| Compound | Symmetry | Case | Functional | Result |
|---|---|---|---|---|
| FeNi (001) surface | P2/m | 14.4 Å thick | GGA-PBE | mean distance to the nearest neighbour 2.485 Å; distance between the film's outermost nuclei 12.26 Å; shortest distance between two atoms 2.478 Å |
| Cu2LiP2 (100) surface | I4/mmm | 3.9 Å thick | GGA-PBE | mean distance to the nearest neighbour 2.277 Å; distance between the film's outermost nuclei 2.199 Å; shortest distance between two atoms 2.204 Å |
| marcasite sodium superoxide (010) surface | - | 13.9 Å thick | GGA-PBEsol | mean distance to the nearest neighbour 1.669 Å; distance between the film's outermost nuclei 12.13 Å; shortest distance between two atoms 1.334 Å |
| Bi2SnSe2Te2 | R3m | 2D sheet, 1-layer-thick film | rev-vdW-DF2 | mean distance to the nearest neighbour 2.967 Å; height between the outermost atoms 11.21 Å; lattice constant a 4.262 Å |
| SnZrSe4 | P2/m | 2D sheet, 1-layer-thick film | PBE+D3(BJ) | mean distance to the nearest neighbour 2.697 Å; height between the outermost atoms 3.222 Å; lattice constant a 3.738 Å; lattice constant b 6.684 Å |
| NiCoHfSi2 (100) surface | I-4m2 | 7.4 Å thick | GGA-PBEsol | mean distance to the nearest neighbour 2.298 Å; distance between the film's outermost nuclei 5.943 Å; shortest distance between two atoms 2.181 Å |
| NbMoS4 | Cm | sheet, 1 layer | PBE+D3(BJ) | mean distance to the nearest neighbour 2.422 Å; height between the outermost atoms 3.135 Å; lattice constant a 3.248 Å; lattice constant b 5.631 Å |
| ordered In0.5Ga0.5Sb (010) surface | Cm | 8.5 Å thick | GGA-PBEsol | mean distance to the nearest neighbour 2.857 Å; distance between the film's outermost nuclei 6.141 Å; shortest distance between two atoms 2.768 Å |
| BiSbTe2Se | - | 2D sheet | GGA-PBE | mean distance to the nearest neighbour 2.936 Å; height between the outermost atoms 7.650 Å; lattice constant a 4.290 Å; lattice constant b 7.434 Å; mean distance from Te to its 3 nearest neighbours 3.121 Å; mean distance from Se to its 3 nearest neighbours 2.864 Å |
| PtMnSb | - | thin (110)-oriented layer, ≈11 Å thick, Mn → Cu substitution at the outermost Mn sites | GGA-PBE | mean distance to the nearest neighbour 2.613 Å; height between the outermost atoms 9.123 Å; distance from a replaced site to the nearest atom of the rest of the film 2.591 Å |
| body-centered cubic tungsten (110) surface | - | 8.9 Å thick | GGA-PBEsol | mean distance to the nearest neighbour 2.674 Å; distance between the film's outermost nuclei 6.559 Å; shortest distance between two atoms 2.674 Å |
| In4Ba | - | thin (100)-oriented layer, ≈7 Å thick, In → Li substitution at the outermost In sites | GGA-PBEsol | mean distance to the nearest neighbour 2.956 Å; height between the outermost atoms 5.343 Å; distance from a replaced site to the nearest atom of the rest of the film 2.673 Å |
| CuCoGeSi (010) surface | Pmc2_1 | 11.5 Å thick | GGA-PBEsol | mean distance to the nearest neighbour 2.308 Å; distance between the film's outermost nuclei 10.13 Å; shortest distance between two atoms 2.235 Å |
| Mo2W2Nb (010) surface | Fmmm | 4.5 Å thick | GGA-PBEsol | mean distance to the nearest neighbour 2.587 Å; distance between the film's outermost nuclei 2.340 Å; shortest distance between two atoms 2.551 Å |
| ScInAl2N4 | R-3m | (11-20) surface, 6.2 Å film | GGA-PBE | mean distance to the nearest neighbour 1.956 Å; distance between the film's outermost nuclei 5.079 Å; shortest distance between two atoms 1.879 Å |
| In2GaAl2As5 | R3m | (11-20) surface, 4.1 Å film | GGA-PBEsol | mean distance to the nearest neighbour 2.447 Å; distance between the film's outermost nuclei 2.823 Å; shortest distance between two atoms 2.398 Å |
| vacancy-ordered double perovskite cesium hexachloroplumbate(IV) | Fm-3m | (111) surface, 12.5 Å thick | GGA-PBE | mean distance to the nearest neighbour 2.832 Å; distance between the film's outermost nuclei 9.226 Å; shortest distance between two atoms 2.564 Å |
| Co4Rh (010) surface | Immm | 5.2 Å thick | GGA-PBEsol | mean distance to the nearest neighbour 2.415 Å; distance between the film's outermost nuclei 3.573 Å; shortest distance between two atoms 2.367 Å |
| Fe2Co | Fmmm | (010) surface, 4.0 Å film | GGA-PBEsol | mean distance to the nearest neighbour 2.359 Å; distance between the film's outermost nuclei 1.945 Å; shortest distance between two atoms 2.289 Å |
| Mg2BaN2 | - | thin (110)-oriented layer, thickness ≈ 11 Å, indices referred to the ordered cell, Sr substituted for the outermost Ba | GGA-PBE | mean distance to the nearest neighbour 2.169 Å; height between the outermost atoms 8.798 Å; distance from a replaced site to the nearest atom of the rest of the film 2.629 Å |
| B2 CoFe | Pm-3m | (110) surface, 6.0 Å film | GGA-PBE | mean distance to the nearest neighbour 2.426 Å; distance between the film's outermost nuclei 4.039 Å; shortest distance between two atoms 2.388 Å |
| α-Ta2C | P-3m1 | (10-10) surface, 5.4 Å film | GGA-PBE | mean distance to the nearest neighbour 2.126 Å; distance between the film's outermost nuclei 4.000 Å; shortest distance between two atoms 2.096 Å |
| MoWNb (010) surface | Fmm2 | 11.4 Å thick | GGA-PBE | mean distance to the nearest neighbour 2.731 Å; distance between the film's outermost nuclei 9.164 Å; shortest distance between two atoms 2.695 Å |
| RuGe (110) surface | Pm-3m | 8.6 Å thick | GGA-PBE | mean distance to the nearest neighbour 2.577 Å; distance between the film's outermost nuclei 6.581 Å; shortest distance between two atoms 2.533 Å |